DFT results

DD-RSH-CAM gives N on C's site in Mg2C3 (C2/m) (site 4i at 0.2 0 0.24) a (+/−) CTL above the VBM of 2.01 eV and a (+/−) CTL below the CBM of 0.61 eV.
r²SCAN gives a neutral O vacancy in BaSrTi2O6 (I4mm) (site 4b at 0 0.5 0.01, O-rich) an energy of formation with atoms fixed at their unrelaxed positions of 6.49 eV and a net moment change of 0.0 μ_B.
HSE predicts that Cs2WS4(001) (#62) (terminated by Cs over 2 S, from the bulk band edges) has an E_vac − E_CBM of 2.5 eV.
r²SCAN gives tin dissolved at low concentration in orthorhombic Co2Si (remark: it replaces Si; with a chemical potential of -0.96 eV for the replaced atom) a solution enthalpy referenced to the pure solute element of 1.60 eV.